DFT results

At the RPBE on r2SCAN+rVV10 geometries level, one Au atom on free-standing monolayer 1H-WS2 with one W vacancy (remark: the same calculation in r2SCAN+rVV10 missed its lab check) shows a binding energy at the most stable site, relative to the free atom (positive = bound) of 2.08 eV and an energy change from an adatom on the pristine sheet to the most stable site of -1.83 eV.
According to rev-vdW-DF2 on r2SCAN+rVV10 geometries, isolated Ag atom on free-standing monolayer 1H-MoS2 containing a tilt grain boundary of misorientation angle 21.8° made of 5- and 7-membered rings with Mo-Mo homoelemental bonds (remark: the same calculation in r2SCAN+rVV10 missed its lab check) has a binding energy at the most stable site, relative to the free atom (positive = bound) of 2.08 eV, a saddle-point energy for passing through, measured from the free-atom limit of 0.56 eV, an energy change from an adatom on the pristine sheet to the most stable site of -1.37 eV and an energy change from an adatom on the pristine sheet to the transition state for crossing the sheet of 1.27 eV.
According to HSE06+rVV10 on r2SCAN+rVV10 geometries, single Ir atom on freestanding pristine monolayer 1H-MoTe2 (remark: the same calculation in r2SCAN+rVV10 missed its lab check) has a binding energy at the most stable site, relative to the free atom (positive = bound) of 5.77 eV and a saddle-point energy for passing through, measured from the free-atom limit of -2.94 eV.
At the PBEsol on rescaled r2SCAN geometries level, the interstitial-interstitial N–O complex in cubic Rh (space group Fm-3m, no. 225) (pair at 3.20 Å in a cell of 108 lattice sites, no bridging host atoms, 4 Rh in the first shell of N, 4 in that of O) (remark: not checked against measurements) shows a binding energy (positive for attraction) of -0.013 eV.
According to r2SCAN+rVV10, one Cr atom on a free-standing GaS monolayer missing one S atom from its upper face (remark: this method missed its lab check) has a binding energy at the most stable site, relative to the free atom (positive = bound) of 2.90 eV, a saddle-point energy for passing through, measured from the free-atom limit of 0.36 eV, a relative energy of the deepest site (zero: Cr atom in its bulk) of 0.85 eV, an ETS for penetration vs. bulk Cr of 4.11 eV, an energy change from an adatom on the pristine sheet to the most stable site of -2.07 eV and an energy change from an adatom on the pristine sheet to the transition state for crossing the sheet of 1.19 eV.
According to RPBE on r2SCAN+rVV10 geometries, a single Ru atom on free-standing graphene with an O-doped divacancy (4 rim C atoms replaced by O) (remark: the same calculation in r2SCAN+rVV10 missed its lab check) has a binding energy at the most stable site, relative to the free atom (positive = bound) of 1.41 eV and an energy change from an adatom on the pristine sheet to the most stable site of -0.49 eV.
According to RPBE on r2SCAN+rVV10 geometries, one In atom on free-standing graphene with a four-atom hole (one C and its three neighbours) (remark: the same calculation in r2SCAN+rVV10 missed its lab check) has a binding energy at the most stable site, relative to the free atom (positive = bound) of 1.81 eV and an energy change from an adatom on the pristine sheet to the most stable site of -1.44 eV.
According to rev-vdW-DF2 on r2SCAN+rVV10 geometries, one Mn atom on a free-standing trigonal-prismatic (1H) WSe2 monolayer missing one Se atom from its upper face (remark: the same calculation in r2SCAN+rVV10 missed its lab check) has a binding energy at the most stable site, relative to the free atom (positive = bound) of 3.26 eV, a saddle-point energy for passing through, measured from the free-atom limit of -0.47 eV, an energy change from an adatom on the pristine sheet to the most stable site of -2.90 eV and an energy change from an adatom on the pristine sheet to the transition state for crossing the sheet of -0.11 eV.
According to r2SCAN+rVV10, isolated Mo atom on free-standing monolayer 1H-MoS2 containing a tilt grain boundary of misorientation angle 21.8° made of 5- and 7-membered rings with S-S homoelemental bonds (remark: this method missed its lab check) has a binding energy at the most stable site, relative to the free atom (positive = bound) of 7.17 eV, a relative energy of the deepest site (zero: Mo atom in its bulk) of -1.17 eV and an energy change from an adatom on the pristine sheet to the most stable site of -5.99 eV.
According to rev-vdW-DF2 on r2SCAN+rVV10 geometries, single V atom on freestanding 1T-HfS2 monolayer with one S vacancy in the top S layer (remark: the same calculation in r2SCAN+rVV10 missed its lab check) has a binding energy at the most stable site, relative to the free atom (positive = bound) of 4.27 eV, a saddle-point energy for passing through, measured from the free-atom limit of -1.63 eV, an energy change from an adatom on the pristine sheet to the most stable site of -0.41 eV and an energy change from an adatom on the pristine sheet to the transition state for crossing the sheet of 2.23 eV.
According to RPBE on r2SCAN+rVV10 geometries, one Mn atom on free-standing graphene with a trivacancy (remark: the same calculation in r2SCAN+rVV10 missed its lab check) has a binding energy at the most stable site, relative to the free atom (positive = bound) of 4.67 eV and an energy change from an adatom on the pristine sheet to the most stable site of -4.90 eV.
According to HSE06+rVV10 on r2SCAN+rVV10 geometries, one Al atom on a free-standing InSe monolayer missing one Se atom from its upper face (remark: the same calculation in r2SCAN+rVV10 missed its lab check; a lower state that displaces an atom of the sheet isn't counted) has a binding energy at the most stable site, relative to the free atom (positive = bound) of 2.72 eV and an energy change from an adatom on the pristine sheet to the most stable site of -1.59 eV.
According to RPBE on r2SCAN+rVV10 geometries, single Li atom on freestanding monolayer h-BN with one B vacancy (remark: the same calculation in r2SCAN+rVV10 missed its lab check) has a binding energy at the most stable site, relative to the free atom (positive = bound) of 4.93 eV, a saddle-point energy for passing through, measured from the free-atom limit of -3.48 eV, an energy change from an adatom on the pristine sheet to the most stable site of -5.00 eV and an energy change from an adatom on the pristine sheet to the transition state for crossing the sheet of -3.55 eV.
According to RPBE on r2SCAN+rVV10 geometries, one Sr atom on free-standing pristine monolayer 1T-SnS2 (remark: the same calculation in r2SCAN+rVV10 missed its lab check) has a binding energy at the most stable site, relative to the free atom (positive = bound) of 3.51 eV and a saddle-point energy for passing through, measured from the free-atom limit of -1.46 eV.
According to r²SCAN, interstitial H paired with Ti substituting for Cu in cubic Cu (space group Fm-3m, no. 225) (108-site cell, d_pair = 1.87 Å, 3 host neighbors in common, CN(H–Cu) = 3) (remark: not checked against measurements) has a binding energy (positive for attraction) of -0.024 eV.
At the rev-vdW-DF2 on r2SCAN+rVV10 geometries level, single In atom on freestanding monolayer 1H-MoS2 with a V_Mo defect (remark: the same calculation in r2SCAN+rVV10 missed its lab check) shows a binding energy at the most stable site, relative to the free atom (positive = bound) of 4.09 eV, a saddle-point energy for passing through, measured from the free-atom limit of -2.91 eV, an energy change from an adatom on the pristine sheet to the most stable site of -2.82 eV and an energy change from an adatom on the pristine sheet to the transition state for crossing the sheet of -1.64 eV.